Calculated properties

single Mo atom on defective monolayer h-BN (free-standing, 4-atom vacancy: one N and its three first neighbours) was studied in rev-vdW-DF2 on r2SCAN+rVV10 geometries (remark: the same calculation in r2SCAN+rVV10 missed its lab check), where its binding energy at the most stable site, relative to the free atom (positive = bound) equals 9.66 eV and its energy of the most strongly bound site measured from the adatom state on the pristine sheet equals -9.40 eV.
Within RPBE on rescaled r2SCAN geometries, the Mo-P pair (Mo on Cu's site and P on Cu's site) in Cu in Fm-3m (108-site supercell, 3.58 Å apart, on lattice sites 3.57 Å apart, sharing 4 host neighbours) (remark: the same calculation in r2SCAN missed its lab check on indium's pairs in Cu and Ag) is found to have a pair binding energy (positive when binding is favorable) of -0.065 eV.
one Al atom on free-standing monolayer 1H-WS2 with one S vacancy in the upper face was studied in HSE06+rVV10 on r2SCAN+rVV10 geometries (remark: the same calculation in r2SCAN+rVV10 missed its lab check), where its binding energy at the most stable site, relative to the free atom (positive = bound) equals 2.80 eV, its saddle-point energy for passing through, measured from the free-atom limit equals 2.12 eV, its energy of the most strongly bound site measured from the adatom state on the pristine sheet equals -1.64 eV and its energy of the penetration transition state referenced to the adatom on the pristine sheet equals 3.28 eV.
Within RPBE on r2SCAN+rVV10 geometries, one Na atom on free-standing pristine hexagonal bilayer SiO2 (remark: the same calculation in r2SCAN+rVV10 missed its lab check) is found to have a binding energy at the most stable site, relative to the free atom (positive = bound) of -0.18 eV and a saddle-point energy for passing through, measured from the free-atom limit of 1.02 eV.
single Sn atom on S-deficient freestanding monolayer 1H-WS₂, one S atom removed from the top surface was studied in rev-vdW-DF2 on r2SCAN+rVV10 geometries (remark: the same calculation in r2SCAN+rVV10 missed its lab check), where its binding energy at the most stable site, relative to the free atom (positive = bound) equals 2.99 eV, its saddle-point energy for passing through, measured from the free-atom limit equals 5.06 eV, its energy of the most strongly bound site measured from the adatom state on the pristine sheet equals -1.95 eV and its energy of the penetration transition state referenced to the adatom on the pristine sheet equals 6.09 eV.
Within RPBE on r2SCAN+rVV10 geometries, Ir (single atom) / free-standing pristine 1L 1T-HfSe₂ (remark: the same calculation in r2SCAN+rVV10 missed its lab check) is found to have a binding energy at the most stable site, relative to the free atom (positive = bound) of 4.31 eV and a saddle-point energy for passing through, measured from the free-atom limit of -3.14 eV.
Within r2SCAN+rVV10, single Pd atom on freestanding pristine monolayer 1H-MoSe₂ (remark: this method missed its lab check) is found to have a binding energy at the most stable site, relative to the free atom (positive = bound) of 2.49 eV, a saddle-point energy for passing through, measured from the free-atom limit of 0.85 eV, an energy at the most stable site relative to bulk Pd of 1.95 eV and an energy of the penetration transition state referenced to bulk Pd of 5.29 eV.
single Pt atom on suspended graphene with a hexavacancy (one C6 ring missing) whose 6 rim atoms are each saturated with one F was studied in HSE06+rVV10 on r2SCAN+rVV10 geometries (remark: the same calculation in r2SCAN+rVV10 missed its lab check; a lower state that displaces an atom of the sheet isn't counted), where its binding energy at the most stable site, relative to the free atom (positive = bound) equals 2.03 eV and its energy of the most strongly bound site measured from the adatom state on the pristine sheet equals -0.43 eV.
The defect pair of silicon and off-center fluorine, each replacing one aluminum atom, in aluminum (Al) in Fm3̄m (108-site cell, d_pair = 4.48 Å, site-to-site distance 4.88 Å, 1 host neighbor in common, CN(F–Al) = 3) was studied in RPBE on rescaled r2SCAN geometries (remark: the same calculation in r2SCAN missed its lab check on indium's pairs in Cu and Ag; takes r2SCAN's k-mesh correction, which is too large for this functional; may include binding to the vacancy beside F), where its pair binding energy (positive when binding is favorable) equals 0.020 eV.
one F atom on free-standing monolayer h-BN with a divacancy was studied in RPBE-D3(0) on r2SCAN+rVV10 geometries (remark: barely checked against measurements), where its binding energy at the most stable site (relative to the free atom, positive if bound) equals 5.82 eV, its energy relative to ½ F2 (at its deepest site) equals -4.84 eV and its energy relative to an adatom on the pristine sheet (at its deepest site) equals -4.02 eV.
single Hf atom on a pristine graphene monolayer without a substrate was studied in rev-vdW-DF2 on r2SCAN+rVV10 geometries (remark: the same calculation in r2SCAN+rVV10 missed its lab check), where its binding energy at the most stable site, relative to the free atom (positive = bound) equals 1.62 eV and its saddle-point energy for passing through, measured from the free-atom limit equals 4.58 eV.
Within r2SCAN+rVV10, one Ga atom on free-standing monolayer 1H-WSe2 with a vacancy of one W and all its six Se neighbours (remark: this method missed its lab check; the empty opening is metastable) is found to have a binding energy at the most stable site, relative to the free atom (positive = bound) of 5.58 eV, an energy at the most stable site relative to bulk Ga of -2.55 eV and an energy of the most strongly bound site measured from the adatom state on the pristine sheet of -4.73 eV.
one Ca atom on free-standing monolayer 1H-WSe2 with one W vacancy was studied in RPBE on r2SCAN+rVV10 geometries (remark: the same calculation in r2SCAN+rVV10 missed its lab check), where its binding energy at the most stable site, relative to the free atom (positive = bound) equals 4.72 eV, its saddle-point energy for passing through, measured from the free-atom limit equals -2.45 eV, its energy of the most strongly bound site measured from the adatom state on the pristine sheet equals -4.66 eV and its energy of the penetration transition state referenced to the adatom on the pristine sheet equals -2.40 eV.
one Ir atom on free-standing monolayer 1H-MoS2 with Re in place of one Mo was studied in rev-vdW-DF2 on r2SCAN+rVV10 geometries (remark: the same calculation in r2SCAN+rVV10 missed its lab check), where its binding energy at the most stable site, relative to the free atom (positive = bound) equals 4.67 eV, its saddle-point energy for passing through, measured from the free-atom limit equals -1.31 eV, its energy of the most strongly bound site measured from the adatom state on the pristine sheet equals -1.22 eV and its energy of the penetration transition state referenced to the adatom on the pristine sheet equals 2.15 eV.
one V atom on an ideal, vacancy-free hexagonal bilayer SiO₂ film (free-standing) was studied in HSE06+rVV10 on r2SCAN+rVV10 geometries (remark: the same calculation in r2SCAN+rVV10 missed its lab check), where its binding energy at the most stable site, relative to the free atom (positive = bound) equals 0.26 eV and its saddle-point energy for passing through, measured from the free-atom limit equals 0.23 eV.
individual Bi atom on free-standing graphene with a pore-6 defect (six atoms of one ring removed) and 6 O substitutionals on the rim sites was studied in HSE06+rVV10 on r2SCAN+rVV10 geometries (remark: the same calculation in r2SCAN+rVV10 missed its lab check), where its binding energy at the most stable site, relative to the free atom (positive = bound) equals 0.22 eV and its energy of the most strongly bound site measured from the adatom state on the pristine sheet equals -0.02 eV.
Within RPBE on r2SCAN+rVV10 geometries, single Ni atom on free-standing ML 1H-MoS₂ with an in-plane S divacancy, both vacancies in the top face at adjacent sites (remark: the same calculation in r2SCAN+rVV10 missed its lab check) is found to have a binding energy at the most stable site, relative to the free atom (positive = bound) of 3.58 eV and an energy of the most strongly bound site measured from the adatom state on the pristine sheet of -0.93 eV.
Within RPBE on r2SCAN+rVV10 geometries, a single Li atom on free-standing graphene with a divacancy whose rim is decorated with one H on each of its 4 atoms (remark: the same calculation in r2SCAN+rVV10 missed its lab check) is found to have a binding energy at the most stable site, relative to the free atom (positive = bound) of 1.11 eV, a saddle-point energy for passing through, measured from the free-atom limit of -0.64 eV, an energy of the most strongly bound site measured from the adatom state on the pristine sheet of -0.08 eV and an energy of the penetration transition state referenced to the adatom on the pristine sheet of 0.39 eV.
Within PBEsol on rescaled r2SCAN geometries, the Ti_Al + F_i defect complex in copper dialuminide (CuAl₂) in I4/mcm (θ phase structure, 96-site supercell, 3.23 Å apart, sharing no host neighbours, F beside 2 Al) (remark: not checked against measurements; the interaction reaches far, so further shells and periodic images may matter) is found to have a pair binding energy (positive when binding is favorable) of -0.093 eV.
one Co atom on free-standing pristine monolayer 1H-WSe2, at 2% biaxial tension was studied in rev-vdW-DF2 on r2SCAN+rVV10 geometries (remark: the same calculation in r2SCAN+rVV10 missed its lab check), where its binding energy at the most stable site, relative to the free atom (positive = bound) equals 2.50 eV and its saddle-point energy for passing through, measured from the free-atom limit equals -1.61 eV.
Within r2SCAN+rVV10, Fe (single atom) / free-standing pristine 1L 1T-SnS₂ (remark: this method missed its lab check) is found to have a binding energy at the most stable site, relative to the free atom (positive = bound) of 3.66 eV, a saddle-point energy for passing through, measured from the free-atom limit of -1.50 eV, an energy at the most stable site relative to bulk Fe of 1.23 eV and an energy of the penetration transition state referenced to bulk Fe of 3.38 eV.
Within HSE06+rVV10 on r2SCAN+rVV10 geometries, single In atom on S-deficient freestanding monolayer GaS, one S atom removed from the top surface (remark: the same calculation in r2SCAN+rVV10 missed its lab check) is found to have a binding energy at the most stable site, relative to the free atom (positive = bound) of 1.92 eV, a saddle-point energy for passing through, measured from the free-atom limit of 0.84 eV, an energy of the most strongly bound site measured from the adatom state on the pristine sheet of -1.08 eV and an energy of the penetration transition state referenced to the adatom on the pristine sheet of 1.67 eV.
single Ru atom on S-deficient freestanding monolayer 1H-TaS₂, one S atom removed from the top surface was studied in r2SCAN+rVV10 on rev-vdW-DF2 geometries (remark: this method missed its lab check; noisy, as this method makes the sheet falsely magnetic), where its binding energy at the most stable site, relative to the free atom (positive = bound) equals 5.26 eV, its saddle-point energy for passing through, measured from the free-atom limit equals -3.06 eV, its energy of the most strongly bound site measured from the adatom state on the pristine sheet equals -0.83 eV and its energy of the penetration transition state referenced to the adatom on the pristine sheet equals 1.37 eV.
single V atom on freestanding pristine monolayer 1H-MoTe₂ was studied in HSE06+rVV10 on r2SCAN+rVV10 geometries (remark: the same calculation in r2SCAN+rVV10 missed its lab check), where its binding energy at the most stable site, relative to the free atom (positive = bound) equals 3.89 eV and its saddle-point energy for passing through, measured from the free-atom limit equals -0.64 eV.